First-principles data

Formula & Space group & Functional & Remark & Result \\
\hline
RbAuF6 & R-3 & BEEF-vdW & - & volume 17.6 Å^3/atom \\
cubic NaSrZnBi & F-43m, #216 & DFT (LDA) & doubtful: the gap is so narrow that the bands may be inverted & electron band mass 0.18 m0 \\
monoclinic Hg2SnGeAs2P2 & C2, #5 & PET-MAD-S 1.6 (machine-learned potential) & - & bulk modulus B 63 GPa \\
orthorhombic InAl3AsBi3 & Amm2, #38 & PET-MAD-S 1.6 (machine-learned potential) & - & formation energy from the elements -0.11 eV per atom \\